Simulation summary

Compound & Space group & Case & Functional & Remark & Result \\
\hline
amorphous In-Ga-O with In:Ga = 1:5 & - & In atom (bonded to 6 O; 2.65 Å from the defect) at interstitial H (charge -1; as a hydroxyl; nearest metals Ga at 2.2 Å, Ga at 2.3 Å, In at 2.7 Å, Ga at 3.3 Å and Ga at 3.6 Å) & LAK on r2SCAN geometries & such values missed their lab check, which had only other elements; a learned potential made the glass; the structure isn't a minimum in HSE06; it may ionize in a larger cell; metals trap two of the electrons, and in HSE06 such forms are almost never as stable as charge +1 & quadrupole coupling constant C_Q of ¹¹⁵In 268 MHz \\
hydroxylated α-Al2O3(0001), with 15.3 bridging OH per nm² & - & reaction O-Si(SiCl3)Cl2* + H2O → O-Si(SiCl3)Cl(OH)* + HCl (co-reactant's ligand exchange; following O-H* + Si2Cl6 → O-Si(SiCl3)Cl2* + HCl; the grafted Si is bonded to one O and two OH of the surface; SiCl3 = trichlorosilyl), 1.37 nm² cell & HSE06-D3(BJ)//r2SCAN+rVV10 & not checked against measurements & adsorption energy E$_{ads}$ of the reactant (negative = exothermic) -0.74 eV; ΔE$_{rxn}$ (separated reactants → separated products) 0.03 eV; energy of the separated products relative to the separated reactants for the best site identified -0.08 eV; relative energy of the adsorbed product state before desorption (separated reactants = 0) -0.43 eV; energy cost of releasing the product molecule from the surface into the gas phase 0.46 eV \\
interstitial H near the interface of nitrided SiO2 on Si0.75Ge0.25(110) strained to Si & - & 5.1 Å deep in the amorphous SiO$_{2}$ measured from interface #2, number of bonds: 1 to O for charge +1 e, 1 to Si for charge -1 e & DFT-HSE06 & one site in one model; its depth differs with its charge; this method missed its lab check & effective U for charge state 0 -1.91 eV \\
Si-terminated hexagonal MoSi$_{2}$(10-11) with Sb in place of one Si atom 0.6 Å below the surface & - & - & RPBE on rescaled rev-vdW-DF2 geometries & the same calculation in rev-vdW-DF2 missed its lab check on pure metals & substitution energy of Sb for Si (Sb referenced to gas-phase SbH$_{3}$ minus 3/2 H$_{2}$, Si to solid Si) -1.35 eV; seg. energy (ref. like site at depth 4.5 Å, negative favors this site) -2.53 eV \\
gaseous MoCl(CO)2 & - & name: dicarbonylchloromolybdenum & binary-encounter-Bethe (BEB) theory on G0W0 levels//ωB97X-D3(BJ) & not checked against measurements; a ground state's spin is unsure & k$_{ion}$ (Maxwellian electrons, k$_{BT}$ = 2 eV) 5.8e-16 m³/s; k$_{ion}$ (Maxwellian electrons, k$_{BT}$ = 3 eV) 4e-15 m³/s; k$_{ion}$ (Maxwellian electrons, k$_{BT}$ = 5 eV) 2.3e-14 m³/s; k$_{ion}$ (Maxwellian electrons, k$_{BT}$ = 10 eV) 1.1e-13 m³/s \\
single N atom inserted into amorphous Mo$_{2}$C & - & single cell, bottleneck of the minimum-barrier percolating pathway, d(Mo) = 1.95, 1.96, 2.03, 2.17 Å, no zero-point correction & RPBE on rescaled r2SCAN geometries & not checked against measurements; for H in metallic glasses such barriers are mostly above the measured ones; a learned potential made the glass & permeation activation energy E$_{P}$ per atom with respect to N$_{2}$ gas 1.39 eV; diffusivity activation energy (E$_{a}$) 2.01 eV \\
amorphous In-Zn-O with In:Zn = 1:2 & - & O atom (bonded to 2 In and 2 Zn; 3.29 Å from the defect) at an O vacancy holding two H (charge +2; as one H on metal and a hydroxyl; the missing O was bonded to 1 In and 3 Zn; nearest metals Zn at 1.9 Å, Zn at 2.0 Å, In at 2.2 Å, Zn at 2.2 Å and Zn at 2.8 Å) & DFT-r2SCAN & such values missed their lab check; a learned potential made the glass & oxygen-17 quadrupolar coupling C_Q 3.05 MHz; η$_{Q}$ 0.29 \\
amorphous In-Zn-O with In:Zn = 1:3 & - & O atom (bonded to 4 Zn at 1.93 to 2.03 Å), defect-free, melt-quenched sample 6 & DFT-r2SCAN & such values missed their lab check; a learned potential made the glass & oxygen-17 quadrupolar coupling C_Q -1.99 MHz; η$_{Q}$ 0.28 \\
glassy La$_{2}$Hf$_{2}$O$_{7}$ & - & reaction La-O + HF → La-F + H-O of one molecule with one La-O bond, at one typical 2.55 Å bond of the attacked LaO8 unit, leaving-group O attached to 1 Hf and 3 La, its other bonds at 90°, 102° and 103° to this one & PBE0-D3(BJ) on r2SCAN+rVV10 geometries & the same calculation in r2SCAN+rVV10 missed its lab check on reaction energies; a learned potential made the glass; other bonds change too; the search is unsure in glasses with a metal; the molecule falls apart with no barrier; the attacked bond doesn't fully break & reaction energy relative to the gas-phase molecule and the pristine glass (negative = exothermic) -0.30 eV \\
monoclinic ZrO$_{2}$ & - & defect pair of hafnium substituting for zirconium and tantalum substituting for zirconium, charge 0, spin 1/2, about C1 symmetry, nucleus: Ta with 7 O at 2.01 to 2.24 Å, part of the defect and with the most spin & DFT-HSE06 & - & net spin within the atom's Voronoi cell 0.662 electrons; PAW-sphere s spin population of the atom 0.078 electrons; p-orbital spin population in the atom's PAW sphere 0.002 electrons; N$_{d}$↑ − N$_{d}$↓ in the atom's PAW sphere 0.655 electrons; f component of the site's PAW-sphere spin magnetisation 0.001 electrons \\
amorphous In-Ga-Zn oxide (In:Ga:Zn = 4:1:1) & - & O atom (bonded to 3 In and 1 Zn; 3.29 Å from the defect) at an O vacancy with one H 2.5 Å away (charge -1; as H on metal; the missing O was bonded to 4 In; the metals nearest to the vacant site are In at 1.9 Å, In at 2.0 Å, In at 2.0 Å, In at 2.4 Å and In at 3.7 Å) & LAK on r2SCAN geometries & such values missed their lab check; a learned potential made the glass; the structure isn't a minimum in HSE06; it may ionize in a larger cell; metals trap two of the electrons, and in HSE06 such forms are almost never as stable as charge +1; includes a lasting rearrangement of the glass & oxygen-17 quadrupolar coupling C_Q 2.89 MHz \\
InGaZnO$_{4}$ & P2/m, monoclinic & defect pair of tungsten substituting for indium and an oxygen self-interstitial, cation-ordered model, 6-fold O-coordinated In site, mean neighbour distance 2.19 Å, spin moment 0 μB at charge +3 and 1 μB at charge +2, higher-energy local minimum at charge +2 & DFT-r2SCAN & one charge is never the lowest (negative U); such barriers missed their lab check, and real ones can be far lower & classical electron capture barrier at charge +3 from the configuration coordinate diagram 0.06 eV; height of the crossing point above the initial-state minimum in the configuration coordinate diagram, hole capture at q = +2 0.11 eV \\
V_O near the a-SiO$_{2}$/1L-MoS$_{2}$ interface & - & 4.5 Å into the amorphous SiO2 from interface 1, total charge +1, reaction: Si-H-Si → Si-Si + H on a nearby anion & r2SCAN+rVV10 & one path at one site in one model; the products have a lower arrangement; only H's modes are counted; not checked against measurements & zero-point energy of the transition state minus that of the reactant state, with hydrogen -0.082 eV; ZPE correction to the forward barrier (D) -0.058 eV; ZPE(transition state) − ZPE(final state) for hydrogen -0.157 eV; ZPE(transition state) − ZPE(final state) for deuterium -0.111 eV; zero-point energy correction to the reaction energy, with hydrogen 0.075 eV; difference in zero-point energy between products and reactants, with deuterium 0.053 eV \\
Nb$_{3}$Al & Pm-3n, cubic & freestanding [100]-oriented nanowire, 0.59 nm in diameter,, 8 atoms per unit cell, composition Al$_{2}$Nb$_{6}$ & PBEsol + non-self-consistent spin-orbit coupling on rescaled r2SCAN geometries & functionals differ widely on its moments; run without spin, though it may be magnetic & density of states at the Fermi level 1.39 states/(eV atom) \\
amorphous In-Zn-O with In:Zn = 2:1 & - & O atom (neighbours In at 2.10 Å (which has 3 O), In at 2.10 Å (5 O), In at 2.24 Å (6 O); 2.3 Å from the defect) at an O vacancy (charge 0; the missing O was bonded to 4 In; nearest metals In at 1.4 Å, In at 2.0 Å, In at 2.4 Å, In at 2.8 Å and Zn at 3.7 Å) & r2SCAN with half a core hole & such values missed their lab check; a learned potential made the glass & shift in the O K-edge absorption threshold with respect to the same atom without the defect -0.25 eV; change in oxygen K-edge X-ray absorption centroid energy from that of the same atom without the defect -0.09 eV \\
adsorbed nickel atom on freestanding single-layer WS$_{2}$ (2H phase) under a biaxial tensile strain of 4% & - & - & dielectric-dependent range-separated hybrid r2SCAN & - & stable defect charge q (E$_{F}$ = midgap) 0.00 e; most positive thermodynamically stable charge 1 e; minimum stable defect charge q$_{min}$ 0.00 e \\
Cl on the Si site at the tetragonal MoSi$_{2}$(110)/TiN(001) coincidence interface & - & solute at its lowest-energy site, one per 1.06 nm², with TiN strained 2.7% and -3.8% to fit a 6:12 surface-cell match at 1.7° rotation & DFT-r2SCAN & an idealized interface, with no sites tried inside the TiN & shortest Cl–Ti interatomic distance involving the solute 2.37 Å; shortest Cl–Mo interatomic distance involving the solute 2.52 Å; shortest Cl–Si interatomic distance involving the solute 2.62 Å; shortest Cl–N interatomic distance involving the solute 2.96 Å; q$_{Bader}$ of the Cl solute -0.71 e; Voronoi volume of the Cl solute 15.3 Å^3 \\
MgZnO$_{2}$ & Pmc2$_{1}$, orthorhombic & fluorine interstitial defect, ordered alloy, at the chemical-potential limit that minimizes the defect formation energy, μ_F = -3.34 eV referenced to the element & r2SCAN with HSE06 band edges + a polaron self-interaction correction & a lower state may be missing; the host itself is unstable; the chemical potentials are unsure; not checked against measurements & charge-state 0 formation energy (E$_{F}$ at the VB maximum) 2.69 eV \\
gas-phase proton-transfer reaction InF$_{3}$ + CH$_{3}$SH → In(CH$_{3}$S)F$_{2}$ + HF & - & - & transition-state theory with Eckart tunneling on ωB97M-V//ωB97X-D3(BJ) & this method missed its lab check on rates; in ωB97M-V at 300 °C it's limited by collisions, so only an upper bound; overstated, as the saddle lies below the reactants & log₁₀ of the second-order rate constant (cm³ molecule⁻¹ s⁻¹) in the infinite-pressure limit at 100 °C -9.4; log₁₀ of the second-order rate constant (cm³ molecule⁻¹ s⁻¹) in the infinite-pressure limit at 200 °C -9.4; log₁₀ of the second-order rate constant (cm³ molecule⁻¹ s⁻¹) in the infinite-pressure limit at 300 °C -9.4; log₁₀ of the second-order rate constant (cm³ molecule⁻¹ s⁻¹) in the infinite-pressure limit at 400 °C -9.5 \\
Al(CH$_{3}$)$_{3}$/Rh(211) precovered with hfac at a density of 1.7 nm⁻² & - & 1.78 nm² cell, hfac: hexafluoroacetylacetonate & optB88-vdW//rev-vdW-DF2 & the same calculation in rev-vdW-DF2 missed its lab check on clean surfaces; the layer rearranges into a higher form than its reference, and a lower one may exist; an adsorbed state may be short-lived; it may split as it lands; the layer has a lower arrangement that the search missed; the search may have missed a lower arrangement of the layer; the clean surface's cell may differ in width & adsorption energy relative to that on the clean surface (positive = destabilized) 0.12 eV \\
SiH$_{2}$Cl$_{2}$(ads) → SiHCl$_{2}$(ads) + H(ads) on Me-amd-precovered (1.9 nm⁻²) Ni/Si-terminated NiSi(111) & - & 1.54 nm² cell, Me-amd: N,N'-dimethylacetamidinate & harmonic transition-state theory on optB88-vdW//rev-vdW-DF2 & the same calculation in rev-vdW-DF2 missed its lab check on clean surfaces' barriers; the barrier may be too high, as the path starts above the reactants' lowest state; the layer rearranges into a higher form than its reference, and a lower one may exist; the search may have missed a lower arrangement of the layer; the saddle is mainly another motion than the bond's breaking & log10(reaction probability per collision from the gas) at 300 °C, site blocking by the layer ignored -2.3 \\
mono-H-terminated Si(100)-(2×1) (one H bonded to each dimer atom) & - & etch step (*Si)SiBr3 + Br(g) → *Si• + SiBr4(g) (Br• breaking the last Si-Si back bond; once the site has reacted with 2 HBr), 1.18 nm² slab cell & r2SCAN+rVV10 & not checked against measurements; the path was followed in a higher electronic state; without the halogen atom's spin-orbit coupling & reaction energy with products still adsorbed, relative to the separated reactants -2.05 eV \\
4H-SiC & - & defect pair of gallium substituting for silicon and sulfur substituting for carbon, charge-state-specific ground-state geometry & DFT-HSE06 & not checked against measurements & algebraically smallest eigenvalue of P$_{ij}$, the elastic dipole tensor, in the 0 charge state (positive if the crystal expands) 17.2 eV; intermediate eigenvalue of the elastic dipole tensor in charge state 0 (positive for lattice expansion) 21.0 eV; P$_{1}$ in the 0 charge state (elastic dipole principal values ordered P$_{1}$ ≥ P$_{2}$ ≥ P$_{3}$, positive for dilatation of the crystal) 22.8 eV \\
Pca2₁ HfO$_{2}$ with 12.5% Y on cation sites and compensating vacancies on 3.12% of O sites, dopants filling adjacent cation planes perpendicular to the b axis in turn & - & zero stress, Hf$_{28}$Y$_{4}$O$_{62}$ supercell, homogeneous switching with the polar and spacer layers exchanging roles & DFT (LDA) & the same calculation in r2SCAN+rVV10 missed its lab check; real films switch at far lower fields & forward intrinsic coercive field (maximum-slope estimate from the switching path) 11.0 MV/cm; intrinsic coercive field from max. dE/dP along the path, backward switching 5.8 MV/cm \\